NbTaSrBaO6 in #216
functional: LDA
remark: doubtful: the cell and its end members may not have kept one structure
energy of mixing from Ba2TaNbO6 and Sr2TaNbO6 in the Fm-3m structure: 2.918 meV/atom